Simulation summary

otherwise H-saturated Si(111) surface, band of the Si-H stretch of SiH bonded to three Si (one mode per cell) at the reacting site after the step SiH2Cl2(g) → SiH2Cl* + Cl* (at two neighbouring top atoms (bare Si and bare Si)), A<sub>cell</sub> = 1.2 nm²
functional: r2SCAN+rVV10
remark: the product may have lower forms
harmonic vibrational frequency: 2178 cm⁻¹
anharmonic frequency (Morse estimate): 2100 cm⁻¹
harmonic frequency ω of the deuterated analog (D for H): 1566 cm⁻¹

β-Si3N4(0001) with 6.0 NH2 and 6.0 NH per nm², reaction N-H* + Al2Me6 → N-Al2Me5* + CH4 (first ligand exchange), 1.50 nm² cell
functional: HSE06-D3(BJ)//r2SCAN+rVV10
remark: r2SCAN+rVV10 missed its lab check on barriers; a lower path may exist
activation energy from the adsorbed state: 1.45 eV
ΔE<sub>TS</sub> (vs. separated reactants): 0.16 eV
reverse activation barrier E<sub>a</sub>,r with respect to the adsorbed products: 1.18 eV